Simulation summary

N vacancy near the interface of SiO2 on Si3N4 (model 2), in the amorphous Si3N4, 0.0 Å away from interface 1
functional: hybrid DFT (HSE06)
remark: one site in one model; its rebonding leaves an atom further out short of a bond; this method missed its lab check
transition level above valence band of amorphous Si3N4 (+1/0): 1.49 eV